* TlHg6Se4Br5 in I4/m: r2SCAN+rVV10 theoretical smallest direct gap including spin–orbit coupling (SOC) 2.13 eV
* Sc5ZrIn2 in Pbam: DFT-r2SCAN C11 136 GPa, C12 24.1 GPa, C13 50.6 GPa, C22 136 GPa, C23 50.4 GPa, C33 109 GPa
* Ba2Ce(CO3)3F in P2_1/m: r2SCAN+U Pugh ratio (K/G) 2.16, longitudinal wave speed cL 4.96 km/s, shear-wave speed cs 2.66 km/s, average acoustic velocity 2.97 km/s, Debye temperature (ΘD) 371 K, κ_min 1.0 W/m-K
* La2NiPd3Sn4 in P-4m2: DFT-r2SCAN Drude plasma frequency 4.40 eV, rms Fermi velocity ⟨v_F²⟩^(1/2) 5.21 ×10⁵ m/s, interconnect figure of merit ρλ 14.1 ×10⁻¹⁶ Ω m², minimum unscreened plasma frequency 3.30 eV, largest principal plasma frequency 4.85 eV, resistivity × MFP along the best axis 11.7 ×10⁻¹⁶ Ω m²